Computed values

Q: What does HSE06 hybrid DFT give for interstitial C near the interface of SiO₂ with the ±c faces of 4H-SiC (0.9 Å into the amorphous SiO2 from interface 2, the C face, (000-1), of 4H-SiC against SiO2, bonded to 2 O + 1 Si at charge +1, bonded to 2 O + 2 Si at charge -2) (remark: one site in one model; the defect moves or rebonds away from this site; its depth differs with its charge; this method missed its lab check)?
A: The isotropic C1̄3 hyperfine coupling of the atom with the largest spin density, charge state -1 is 132.1 MHz.